DFT results

Within HSE06, a defect pair of an interstitial Cu atom and a Mg dopant on a Hf site in monoclinic HfO₂ (P2₁/c, no. 14) (charge 0, spin 1/2, about C1 symmetry, nucleus: O with 1 Cu at 1.95 Å and 3 Hf at 2.14 to 2.22 Å, 1.95 Å from the atom with the most spin) is found to have a principal ¹⁷O hyperfine value (smallest in size) of -25.4 MHz, a principal ¹⁷O hyperfine value (middle in size) of -25.5 MHz, a principal ¹⁷O hyperfine value (largest in size) of -69.7 MHz and a core-polarization part of the isotropic ¹⁷O hyperfine coupling of 11.6 MHz.